TiVRuSn (F-43m, #216)
functional: vdW-DF-cx
calculated E<sub>gap</sub>: 0.0 eV

YIr<sub>4</sub>Ge<sub>6</sub> (I-42m, #121)
functional: HISS
electronic DOS in a window of about ±0.4 eV centered on the Fermi energy: 0.195 states/eV per atom

Ta<sub>3</sub>Mn(110) surface (P4/mmm, #123), 6.6 Å thick layer
functional: r²SCAN
average nearest-neighbor distance: 2.644 Å
slab thickness between the outermost nuclei: 4.448 Å
smallest interatomic separation: 2.511 Å

K2CuIrH6 (P-3m1), (11-20) surface, 5.6 Å film
functional: vdW-DF3-opt1
conduction band minimum below the vacuum level: 1.9 eV

Ge<sub>5</sub>S<sub>2</sub>Se<sub>2</sub>Te(11-20) surface (R3m, #160), 5.9 Å thick layer
functional: HSE12+SOC
calculated E<sub>gap</sub>: 1.4 eV

Sr<sub>2</sub>MgZn(11-20) surface (R3m, #160), 4.7 Å thick layer
functional: WC
calculated E<sub>gap</sub>: 0.0 eV

HfIrCoIn(110) surface (F-43m, #216), 4.5 Å thick layer
functional: r²SCAN
remark: doubtful
WF: 4.1 eV

ZrTi<sub>3</sub>Nb<sub>3</sub>(010) surface (P2<sub>1</sub>/m, #11), 11.8 Å thick layer
functional: r²SCAN
electronic DOS in a window of about ±0.2 eV centered on the Fermi energy: 1.460 states/eV per atom